We ran r2SCAN+rVV10 on nonpolar orthorhombic Pbcn Hf0.5Zr0.5O2 co-doped with 6.25% Gd on the cation sublattice and 3.12% F on the anion sublattice (stress-free, Hf15Zr15Gd2O62F2 SQS supercell, one configuration) and found that its volume per cation is 36.95 Å^3. When the etch step (*O)SiF3 + ClF3(g) → *OClF2 + SiF4(g) (ClF3 breaking the last Si-O back bond; once the site has reacted with 1 HF) on amorphous SiO2 with an areal fluorine density of 4.1 atoms/nm² (reacting Si initially has nearest neighbors F at 1.56, 1.57 and 1.57 Å and O at 1.61 Å and loses its bond to the one at 1.61 Å, 1.45 nm² cell) is calculated with RPBE//r2SCAN+rVV10 (remark: not checked against measurements; one patch of a glass that a learned potential made; one site of one small amorphous model; the surface is metastable, as it has a lower form), the energy change on adsorption of the intact reactant (negative if bound) is 0.26 eV and the ΔEr for the most favorable site identified (isolated reactants → isolated products) is -0.56 eV. When an ordered monolayer of the phosphonic acid C2H7O3P (R-PO(OH)2 → RPO3H* + ½ H2, R = ethyl) on unmodified cobalt (0001) (3.81 molecules per square nanometre, with 1 in the computational cell) is calculated with rev-vdW-DF2 (remark: this kind of calculation missed its lab check), the d_SAM (top uncoated-surface atom to top adsorbate atom, excl. H) is 4.6 Å. When the Zn_Ga defect in corundum-type Ga2O3 (charge state -1, free-carrier scattering neglected, defect concentration 1 × 10²⁰ cm⁻³, directionally averaged) is calculated with r2SCAN + T-matrix and Boltzmann transport (remark: this method missed its lab check on dopants that give free carriers; the defect's scattering is probably a little low), the lattice thermal conductivity suppression (1 − κL/κL,0) at 300 K is 2.7 % and the 300 K thermal resistivity rise due to defects is 1.7 m K/kW. When Hf(NEt2)4 adsorbed on amorphous Si3N4 with 4.3 NH2 and 4.3 NH per nm² (coverage 0.43 × 10¹⁴ cm⁻², molecular state) is calculated with RPBE-D3//r2SCAN+rVV10 (remark: not checked against measurements; one small patch, and a learned potential made the glass; the surface is metastable, as it has a lower form), the adsorption energy, negative when adsorption is favourable is -1.16 eV. We ran DFT-PBEsol on CsCl-type LuPd [Pm-3m] (remark: not checked against measurements) and found that its (ħω_p)² is 48.7 eV². When the etch step (*Si)2SiF2 + HCl(g) → (*Si)SiClF2 + *SiH (HCl breaking the Si-Si back bond; once the site has reacted with 1 HF) on mono-H-terminated Si(111), one H per top-layer Si (surface unit cell of 1.15 nm²) is calculated with transition-state theory on r2SCAN+rVV10 (remark: this method missed its lab check on barriers), the log10 of the reaction rate per free site (s⁻¹) from the gas at 1 Torr and 25 °C is -16.9, the log10 of the reaction rate per free site (s⁻¹) from the gas at 1 Torr and 250 °C is -8.5, the log10 of the reaction rate per free site (s⁻¹) from the gas at 1 Torr and 600 °C is -3.9, the log10 k (k in s⁻¹) at 25 °C, starting from the adsorbed state is -10.6 and the log10 k (k in s⁻¹) at 250 °C, starting from the adsorbed state is -1.1. When an ordered monolayer of the thiol C12H23F3S (R-SH → RS* + H*, R = 12,12,12-trifluorododecyl, H* on a surface anion) on bare anatase TiO2(101) is calculated with BEEF-vdW on rev-vdW-DF2 geometries (remark: not checked against measurements; a small difference, which magnifies errors; at one density or more, protons moved, so the layer isn't quite the equation's product), the grafting energy per additional molecule between grafting densities of 2.58 and 3.45 nm⁻² (negative = favourable) is -1.3 eV and the grafting energy per additional molecule between grafting densities of 3.45 and 3.88 nm⁻² (negative = favourable) is -0.3 eV. When *MoO2(C2H5)F + *H → *MoO2F + *C2H6 on Mo(110) is calculated with r2SCAN+rVV10//rev-vdW-DF2 (remark: the same calculation in rev-vdW-DF2 missed its lab check; the saddle is only one stage's, and another may be higher; DFT didn't follow the whole path), the activation energy relative to the separately adsorbed reactants is 0.77 eV. We ran DFT-r2SCAN on ZnO [P63mc] (wurtzite-type, sheared along [-12-10] on (10-11) with the remaining stresses relaxed to zero) and found that its relative volume change at 1.4% shear strain is 0.0 %, its relative volume change at 3.5% shear strain is -0.1 %, its relative volume change at 7% shear strain is -0.3 %, its relative volume change at 10.5% shear strain is -0.6 %, its relative volume change at 14% shear strain is -1.1 % and its relative volume change at 17.5% shear strain is -1.8 %. When gaseous RuOCl⁺ (singlet, cation of: chlorooxoruthenium) is calculated with ωB97X-D3(BJ), the Hirshfeld charge on Ru is 1.00 e, the Hirshfeld charge on O is -0.03 e and the Hirshfeld charge on Cl is 0.03 e. When Zr(NMe2)4 adsorbed on bare amorphous InGaZnO4 (coverage 0.86 × 10¹⁴ cm⁻², molecular state) is calculated with r2SCAN+rVV10 (remark: not checked against measurements; partly dissociated, with a bond stretched by over 18%; one small patch, and a learned potential made the glass), the adsorption energy, negative when adsorption is favourable is -4.43 eV.